crystal	system	functional	remark	result
N at a subsurface interstitial site of the Al/Ni-terminated NiAl(110) surface	most favorable subsurface site in the top 2.15 Å for the most weakly adsorbed atom at a coverage of 5.7 N atoms per nm² (4 per supercell), the rest left on the surface	rev-vdW-DF2	-	N z-coordinate relative to the top atoms of the clean slab (positive towards vacuum) -1.58 Å; distance between N and the closest Ni atom 1.90 Å; distance between N and the closest Al atom 1.95 Å; minimum separation between this N and the remaining N adatoms 2.77 Å; Bader charge on N -1.95 e
near-interface Si dangling bond with three Si back-bonds at HfSiO4/Si(001)	0.6 Å into the Si from interface 1, the upper (001) face of Si against HfSiO4, total charge 0, reaction: Si-H + H2O → Si-OH + H2	HISS	one path at one site in one model; not checked against measurements	relative energy of the initial configuration (zero: neutral passivated defect alone + gaseous H2O) -0.82 eV; ΔETS relative to a lone neutral passivated DB and H2O gas 1.51 eV; energy of the reaction end point, taking the isolated charge-neutral passivated site plus H2O(g) as zero -0.13 eV